Simulation summary

r2SCAN gives Ba3Nb2O13W2 (space group I4/mmm) (spin-restricted) a theoretical density of 7.19 g/cm3, an E_coh of 6.41 eV per atom and a density of states at the Fermi energy of 0.25 per eV per atom.